Simulation summary

Q: What does DFT (r2SCAN) give for dissolved Be in Ni3Si (Pm-3m) (rich limits set by the pure elements or spontaneous vacancies, ignoring other compounds) (remark: not checked against measurements)?
A: The equilibrium interstitial diffusion activation energy Q in the Ni-rich limit, measured from its lowest-energy site is 3.71 eV and the equilibrium interstitial diffusion activation energy Q in the Si-rich limit, measured from its lowest-energy site is 3.97 eV.

Task: estimate the harmonic transition-state theory on optB88-vdW//rev-vdW-DF2 result for the reaction AlH3(N(CH3)3)* → AlH2(N(CH3)3)* + H* on Al-terminated γ-TiAl(110) precovered with 7.3 Br per nm² (1.37 nm² cell) (remark: the same calculation in rev-vdW-DF2 missed its lab check on clean surfaces' barriers; the surface itself rearranges; the layer rearranges into a lower form than its reference; an adsorbed state may be short-lived; it may split as it lands; the layer has a lower arrangement that the search missed; counts from the reactant's rearranged layer; the top may be too high, as its layer is in a higher form than the reactant's; may include a further rebuilding of the surface; may be too fast, as any rise to the separated fragments isn't counted).
Answer: log10 k<sub>f</sub>(200 °C) in s⁻¹ 9.6, log10 k<sub>f</sub>(300 °C) in s⁻¹ 10.2 and log10 k<sub>f</sub>(400 °C) in s⁻¹ 10.6

Task: estimate the PBEsol ΔSCF on r2SCAN geometries result for a Hf atom (bonded to 7 O at 2.01 to 2.30 Å; 3.1 Å from the defect's centre; 3.1 Å into the monoclinic HfO2(010) from the electrode's outer plane) at interstitial H (2.1 Å into the monoclinic HfO2(010) from the electrode's outer plane) in a stack of m-phase HfO<sub>2</sub>(010) film between TiN(001) contacts with 7.5 added oxygen atoms per square nanometer (remark: atoms' shifts narrowly missed their lab check; one small model of the interface; the oxide's binding energies are probably too high).
Answer: ΔBE (Hf 4f, Fermi-referenced solid minus vacuum-referenced HfF<sub>4</sub> gas) -8.79 eV

Task: estimate the RPBE//r2SCAN+rVV10 result for the etch reaction ZnF2(s) + iPrOH(g) → ZnF(OiPr)(g) + HF(g) of bulk ZnF2 (P42/mnm) (remark: only r2SCAN+rVV10 has a lab check's verdict).
Answer: overall reaction energy per removed atom 1.63 eV

Q: What does transition-state theory with Eckart tunneling on PW6B95-D3(BJ)//ωB97X-D3(BJ) give for the homogeneous gas-phase protolytic reaction between Ti(CH<sub>3</sub>)Cl<sub>3</sub> and N<sub>2</sub>H<sub>4</sub> producing Ti(NH<sub>2</sub>NH)(CH<sub>3</sub>)Cl<sub>2</sub> and HCl (remark: the same calculation in ωB97M-V missed its lab check on rates)?
A: The log10(k<sub>∞</sub>/cm³ molecule⁻¹ s⁻¹) at 100 °C is -16.1, the log10(k<sub>∞</sub>/cm³ molecule⁻¹ s⁻¹) at 200 °C is -15.8, the log10(k<sub>∞</sub>/cm³ molecule⁻¹ s⁻¹) at 300 °C is -15.5 and the log10(k<sub>∞</sub>/cm³ molecule⁻¹ s⁻¹) at 400 °C is -15.3.

Q: What does r2SCAN with HSE06 band edges give for P in an interstitial position in sapphire (aluminum oxide) (remark: a lower state may be missing; an unsure finite-size correction; the host's gap may be too narrow)?
A: The (5+/4+) charge transition level above the VBM is 1.59 eV.

Q: What does r2SCAN+rVV10 give for a surface Co atom (bonded to 9 Co, and to O of the adsorbate; 0.1 Å above the adsorbate-free surface's top heavy atom; one of 3 alike) beside intact adsorbed OH on clean Co(0001) (areal coverage of 1.19 per square nanometer)?
A: The d<sub>min</sub>(Co–Co) is 2.41 Å, the largest bond length d(Co–Co) is 2.58 Å and the Co–O bond length to the adsorbate is 1.98 Å.

Task: estimate the LAK on r2SCAN geometries result for an O atom (bonded to 1 In and 3 Zn; 3.29 Å from the defect) at an O vacancy holding one H (charge +1; as H on metal; the missing O was bonded to 2 In and 2 Zn; nearest metals Zn at 1.7 Å, In at 2.2 Å, In at 2.5 Å, Zn at 2.7 Å and Ga at 3.2 Å) in amorphous multicomponent oxide with In, Ga and Zn cations in a mole ratio of 1:1:2 (remark: such values missed their lab check; a learned potential made the glass).
Answer: ¹⁷O quadrupolar coupling constant C_Q 2.70 MHz

Task: estimate the PBE0-D3(BJ)/SMD//B3LYP-D4 result for Ge–O bond breaking by HF(aq) in the oxide of SiGe modeled as a Ge(OH)<sub>3</sub>-OSiH<sub>3</sub> cluster (1 further explicit water, etchant at 1 mol/L, associative path) (remark: this method missed its lab check; a structure keeps a stray imaginary mode).
Answer: free energy of intermediate 1 (adduct) at 25 °C with respect to the separated reactants 12.1 kJ/mol

Q: What does binary-encounter-Bethe (BEB) theory on G0W0 levels//ωB97X-D3(BJ) give for gaseous BMe(OtBu) (name: (tert-butoxo)(methyl)boron) (remark: not checked against measurements)?
A: The electron impact energy at maximum σ<sub>ion</sub> is 74 eV.

Q: What does RPBE//r2SCAN+rVV10 give for the etch step (*O)3Si(CH3) + HF(g) → (*O)2SiF(CH3) + *OH (HF breaking the Si-O back bond) on α-cristobalite SiO2(101) with 4.9 Si-CH3 per nm² (1.63 nm² cell) (remark: not checked against measurements)?
A: The adsorption energy ΔE<sub>ads</sub> of the unreacted species (more negative = more strongly bound) is -0.09 eV, the reaction energy ΔE<sub>r</sub> (product relative to isolated reactants) is 1.19 eV and the energy of reaction from isolated reactants to product at the most favorable site sampled is 0.00 eV.

Task: estimate the DFT (r2SCAN) result for a Pd substitutional on Ti in rhombohedral BTO.
Answer: distance between Pd and its nearest neighbor O in the +1 charge state 2.00 Å, palladium displacement from the lattice site in the +1 charge state 0.12 Å, distance between Pd and its nearest neighbor O in the -2 charge state 2.18 Å, palladium displacement from the lattice site in the -2 charge state 0.11 Å, distance between Pd and its nearest neighbor O in the -3 charge state 2.17 Å and palladium displacement from the lattice site in the -3 charge state 0.07 Å

Q: What does DFT-PBEsol give for Mo-site P at an edge dislocation with b ∥ ⟨100⟩ in Mo (molybdenum) (Im-3m, #229) (b = ⟨100⟩, line direction ⟨011⟩, slip plane (011), defect spacing of 8.9 Å along the line)?
A: The nearest-neighbor distance of P in the bulk is 2.68 Å and the q_Löwdin(P), bulk is -0.18 e.

Q: What does r2SCAN+rVV10 give for a single tantalum adatom at the B-type step edge, with its triangular microfacet, on aluminum (111) (remark: the adatom is metastable, as it's lower once it enters or rearranges the surface; the adatom is partly embedded, or the surface buckles under it)?
A: The closest Al contact distance at the base of the step is 2.59 Å and the magnitude of the Hirshfeld spin moment at the step's foot is 0.00 μB.

Q: What does RPBE on rescaled r2SCAN geometries give for interstitial N in Mo2C (Pbcn) (most stable site, N taken from N2 gas) (remark: not checked against measurements; the lowest interstitial has a host atom off its site, which may take a high barrier to reach; in the undisturbed crystal it would dissolve less, bind to vacancies more strongly and perhaps move faster)?
A: The energy of solution ΔE<sub>sol</sub> (ZPE not included) is 1.11 eV and the energy of solution corrected for zero-point vibrations using r2SCAN frequencies is 1.12 eV.

Q: What does HISS give for an O vacancy with added 2 H near the interface of SiO2 on Si(001) (model 3) (5.6 Å into the amorphous SiO2 from interface 1) (remark: one site in one model; one charge is only metastable; the passivant doesn't stay bonded at the defect; includes a wider rearrangement of the stack; its rebonding leaves an atom further out short of a bond; the defect moves or rebonds away from this site; its depth differs with its charge; the same calculation in HSE06 missed its lab check)?
A: The +3/+2 trap level above the silicon valence band edge is -3.02 eV.